Calculated properties

Co3CuNi4 in P2/m | DFT (r2SCAN) (remark: doubtful: it includes the strain energy of another functional's geometry) | E$_{mix}$ (ref. Co$_{3}$Ni$_{5}$ and Co$_{3}$Cu$_{5}$, both P2/m) 19.18 meV per atom